Crystal & Case & Theory & Bond length from Ru to the ligand's phenolic O [Å] & Shortest bond length from Ru to water [Å] & Longest bond length from Ru to water [Å] \\
\hline
[Ru(C$_6$H$_4$O$_2$)(H$_2$O)$_4$]+ in aqueous media & octahedral, doublet, ligand bound by 2 phenolic O; ligand, in any protonation state: catecholate & B3LYP-D4/C-PCM with no outer waters & 1.988 & 2.086 & 2.142 \\